Simulation summary

| Crystal | Symmetry | Functional | Result |
|---|---|---|---|
| triclinic C9H11CdClN6O | P-1 | r²SCAN+rVV10 | nearest-neighbour bond length d(C–H) 1.08 Å; nearest-neighbour bond length d(C–O) 1.24 Å; nearest-neighbour spacing d(N–N) 1.32 Å; nearest-neighbour bond length d(C–N) 1.33 Å; nearest-neighbour bond length d(Cd–O) 2.31 Å; nearest-neighbour bond length d(Cd–Cl) 2.50 Å |
| orthorhombic Fe2CoRuP2 | Pmc21 | r²SCAN | nearest-neighbour bond length d(Fe–P) 2.16 Å; nearest-neighbour bond length d(Co–P) 2.19 Å; nearest-neighbour bond length d(Ru–P) 2.32 Å |